| compound | symmetry | system | theory | remark | result |
|---|---|---|---|---|---|
| gaseous SiH3(OCH2CF3)⁺ | - | doublet, in loosely held pieces, cation of: (2,2,2-trifluoroethoxy)silane | ωB97X-D3(BJ) | - | shortest Si-H distance 1.462 Å; Si-O distance 1.685 Å |
| an isolated pair of neutral Rb and Tl atoms | - | lowest electronic state found, relative to the separate atoms | scalar-relativistic PBE0 | not checked against measurements | interaction energy (0.8 Å apart) 686.5 eV; interaction energy (0.9 Å apart) 424.7 eV; interaction energy (1 Å apart) 268.8 eV |
| twofold-coordinated O with a dangling bond (bonded to two Hf) near the a-HfO2/monolayer-MoS2 interface | - | 1.2 Å deep in a-HfO2, measured from interface 1 | HSE06+D3(BJ) | one site in one model; this method missed its lab check | effective correlation energy U (charge 0) -0.46 eV |
| benzaldehyde adsorbed on TiN(111), with a full layer of O in the places of the next N, and H on one O in three | - | adsorbed as the whole molecule, 1.08 per square nanometre | rev-vdW-DF2 | an idealized termination; a bond of the surface opens | shortest bond from adsorbate O to surface Ti 1.88 Å |
| amorphous InGaZnO4 (cooled at 270 K/ps) | - | Ga atom (neighbours O at 1.82, 1.83, 1.87 and 1.89 Å; nearest metal In at 3.01 Å; 2.6 Å from the defect) at interstitial H (charge +1; as a hydroxyl; nearest metals Zn at 2.4 Å, Zn at 2.5 Å, Zn at 2.6 Å, Ga at 2.6 Å and In at 2.6 Å) | r2SCAN | not checked against measurements; a learned potential made the glass; without the cell's charged background, about 0.2 eV higher per unit of positive charge; with the core hole its sign may differ | initial-state Ga 1s binding-energy shift (relative to its element's mean in the defect-free film) -0.01 eV; initial-state Ga 1s binding-energy shift (relative to the same atom without the defect) 0.49 eV |
| diamond cubic Si | Fd-3m | Ge on Si's site next to interstitial Si, charge +1, spin 1/2, about Cs symmetry, nucleus: Si with 3 Si at 2.37 to 2.39 Å and 1 Ge at 2.42 Å, 2.8 Å from the atom with the most spin | DD-PBE0 on HSE06 geometries | this charge is never the stable one; the isotropic part lacks core polarization | isotropic ²⁹Si hyperfine coupling a -88.8 MHz; axial ²⁹Si hyperfine coupling b (A∥ = a + 2b) 0.26 MHz |
| amorphous HfO2 film on amorphous SiO2 | - | Si atom (bonded to 4 O at 1.58 to 1.71 Å; 3.1 Å from the defect's centre; 0.4 Å into the amorphous SiO2 from the interface) at interstitial H (charge +1; 2.3 Å into the amorphous SiO2 from the interface) in a stack | HSE06 | one small model of the interface; includes a wider rearrangement of the stack; atoms move off their sites | intrinsic-atomic-orbital (IAO) charge of Si (ground state) 1.73 e |
| the gas-phase ion-pair formation e⁻ + Ru(allyl)Br(CO) → Ru(allyl)Br⁻ + CO⁺ + e⁻ | - | - | B2GP-PLYP-D3(BJ)//ωB97X-D3(BJ) | not checked against measurements | thermochemical threshold energy at 0 K 14.52 eV |
| ZrNiAl-type ScRuSi | - | r2SCAN-optimized geometry | HSE06 + Boltzmann transport with a constant mean free path | the same calculation in r2SCAN missed its lab check; the mean Hall coefficient's sign depends on the scattering that is assumed; so anisotropic that a polycrystal's value can lie far from the mean; numerically unsure, as it hardly conducts in one direction | apparent carrier density from the size of the mean Hall coefficient at 295 K 0.707 ×10²² cm⁻³ |
| Sb6 cluster on W(110) | - | lowest total energy among the structures sampled, no cluster-surface reaction | r2SCAN+rVV10 | this method missed its lab check; a larger cell may hold a lower, longer shape | energy to split into adsorbed clusters of 4 and 2 atoms -0.04 eV |
| SiH2Cl2(ads) → SiHCl2(ads) + H(ads) on Si-terminated CoSi2(111) | - | - | harmonic transition-state theory on RPBE//rev-vdW-DF2 | the saddle is mainly another motion than the bond's breaking | log10 of the backward rate constant in s⁻¹ (300 °C, per site at unit coverages) 3.3; log10 of the reaction probability per collision from the gas (300 °C) -8.4 |
| m-zirconia | - | O interstitial (O_i), charge -1, spin 1/2, about C1 symmetry, nucleus: Zr with 8 O at 2.08 to 2.33 Å, 2.11 Å from the atom with the most spin | HSE06 | this charge is never the stable one; the isotropic part lacks core polarization | axial ⁹¹Zr hyperfine coupling b (A∥ = a + 2b) 0.37 MHz |
| Cu2O(100) with 5.6 bridging OH per 100 Å² (model for the native oxide on copper) | - | reaction [C5H7O2]* + MoCl5 → Cl* + [C5H7O2]MoCl4* at a full inhibitor layer of acetylacetone (enol) (bound by Hacac + OH* → C5H7O2* + H2O; 2.8 per nm²), less one molecule per cell,, 1.43 nm² surface unit cell | r2SCAN+rVV10 | its electronic state is in doubt | Bader charge of the reacting Cu atom at the transition state 0.59 e; Bader charge of the reacting O atom at the transition state -1.16 e; Bader charge of the reacting Mo atom at the transition state 1.85 e; Bader charge of the reacting Cl atom at the transition state -0.59 e |
| the aqueous cleavage of the Sb-O bond of Sb(OH)2-OSb(OH)2 (a cluster model of the native oxide of a III-V compound of Sb) by HF2⁻ | - | 3 further explicit waters, etchant at 1 mol/L, associative path | PBE0-D3(BJ)/SMD//B3LYP-D4 | this method missed its lab check | Gibbs energy of the reactant complex relative to the separated reactants (25 °C) 10.2 kJ/mol; Gibbs energy of the first transition state relative to the separated reactants (Sb-F forms and H transfer, 25 °C) 28.8 kJ/mol; Gibbs energy of the first intermediate relative to the separated reactants (adduct, 25 °C) 23.5 kJ/mol; Gibbs energy of the second transition state relative to the separated reactants (2 H transfers, 25 °C) 26.9 kJ/mol; Gibbs energy of the second intermediate relative to the separated reactants (adduct, 25 °C) 16.6 kJ/mol; Gibbs energy of the product complex relative to the separated reactants (25 °C) -1.1 kJ/mol |
| amorphous 1:3:2 indium-gallium-zinc oxide | - | O atom (bonded to 1 In, 1 Ga and 1 Zn; 3.29 Å from the defect) at an O vacancy holding one H (charge -1; as H on metal; the missing O was bonded to 2 In and 1 Ga; nearest metals In at 1.4 Å, In at 1.8 Å, Ga at 2.3 Å, Zn at 3.4 Å and Zn at 3.4 Å) | r2SCAN | not checked against measurements; a learned potential made the glass; metals trap two of the electrons, and in HSE06 such forms are almost never as stable as charge +1; without the cell's charged background, about 0.2 eV higher per unit of positive charge; with the core hole its sign may differ | initial-state O 1s binding-energy shift (relative to its element's mean in the defect-free film) -0.53 eV; initial-state O 1s binding-energy shift (relative to the same atom without the defect) 0.04 eV |
| the reaction H2O2* → 2 OH* on Rh(111) precovered with 6.0 CH3C per nm² | - | 1.01 nm² cell | RPBE//rev-vdW-DF2 | the clean surface's value is doubtful | energy of the transition state less that on the clean surface, both relative to the gas 0.26 eV |